DFT results

crystal & symmetry & system & theory & remark & result \\
\hline
wurtzite beryllium oxide & P63mc & interstitial hydrogen next to the beryllium vacancy (H_i–V_Be), lowest-energy configuration for each charge state & HSE06 & not checked against measurements & lowest principal value of the elastic dipole (positive if it expands the crystal) (charge +1, Fermi level at the valence band top) 1.6 eV; middle principal value of the elastic dipole (positive if it expands the crystal) (charge +1, Fermi level at the valence band top) 3.7 eV; highest principal value of the elastic dipole (positive if it expands the crystal) (charge +1, Fermi level at the valence band top) 9.9 eV \\
MnP-type nickel monosilicide & - & indium-on-nickel substitution (In_Ni) & PBEsol & not checked against measurements & lowest principal value of the elastic dipole (positive if it expands the crystal) 13.7 eV; middle principal value of the elastic dipole (positive if it expands the crystal) 18.9 eV; highest principal value of the elastic dipole (positive if it expands the crystal) 19.7 eV \\
monoclinic gallium oxide & - & interstitial hydrogen next to the gallium vacancy (H_i–V_Ga), lowest-energy configuration for each charge state & HSE06 & the supercell may bias an open shell's anisotropy; not checked against measurements & lowest principal value of the elastic dipole (positive if it expands the crystal) (charge -1, Fermi level at the valence band top) -11.6 eV; middle principal value of the elastic dipole (positive if it expands the crystal) (charge -1, Fermi level at the valence band top) -4.0 eV; highest principal value of the elastic dipole (positive if it expands the crystal) (charge -1, Fermi level at the valence band top) 6.5 eV \\
α-quartz silica & - & interstitial hydrogen (H_i), most stable configuration on the diffusion path & HSE06 & a rival form or path lies close; not checked against measurements & lowest principal value of the elastic dipole (positive if it expands the crystal) (charge -1, Fermi level at the valence band top) -3.0 eV; middle principal value of the elastic dipole (positive if it expands the crystal) (charge -1, Fermi level at the valence band top) 5.8 eV; highest principal value of the elastic dipole (positive if it expands the crystal) (charge -1, Fermi level at the valence band top) 8.7 eV \\
θ-alumina & C2/m & interstitial tungsten (W_i), most stable configuration on the diffusion path & HSE06 & a rival form or path lies close; the supercell may bias an open shell's anisotropy; not checked against measurements & lowest principal value of the elastic dipole (positive if it expands the crystal) (charge +2, Fermi level at the valence band top) 19.3 eV; middle principal value of the elastic dipole (positive if it expands the crystal) (charge +2, Fermi level at the valence band top) 28.7 eV; highest principal value of the elastic dipole (positive if it expands the crystal) (charge +2, Fermi level at the valence band top) 34.2 eV \\
Au & Fm-3m & vanadium (V, which isn't a vacancy) on Au's site next to a vacancy of Au, in the lowest form on its migration path & PBEsol & this method missed its lab check & lowest principal value of the elastic dipole (positive if it expands the crystal) -10.2 eV; middle principal value of the elastic dipole (positive if it expands the crystal) -10.0 eV; highest principal value of the elastic dipole (positive if it expands the crystal) -10.0 eV \\
monoclinic zirconia & - & oxygen interstitial next to a chlorine-on-oxygen substitution (O_i–Cl_O), lowest-energy configuration for each charge state & r2SCAN & not checked against measurements & lowest principal value of the elastic dipole (positive if it expands the crystal) (charge +1, Fermi level at the valence band top) 1.9 eV; middle principal value of the elastic dipole (positive if it expands the crystal) (charge +1, Fermi level at the valence band top) 7.7 eV; highest principal value of the elastic dipole (positive if it expands the crystal) (charge +1, Fermi level at the valence band top) 21.8 eV \\
boron nitride & F-43m & interstitial hydrogen next to the boron vacancy (H_i–V_B), lowest-energy configuration for each charge state & DD-r²SCAN & not checked against measurements & lowest principal value of the elastic dipole (positive if it expands the crystal) (charge 0) 3.9 eV; middle principal value of the elastic dipole (positive if it expands the crystal) (charge 0) 3.9 eV; highest principal value of the elastic dipole (positive if it expands the crystal) (charge 0) 9.3 eV \\